First-principles data

1. gaseous RuCl: ωB97M-V//PBE0-D3(BJ) (remark: spin-orbit coupling is treated only roughly) multiplicity of the most stable spin state 4
2. gaseous CoH⁻, anion of: cobalt monohydride: ωB97M-V//ωB97X-D3(BJ) (remark: a ground state's spin is unsure) GS spin multiplicity 4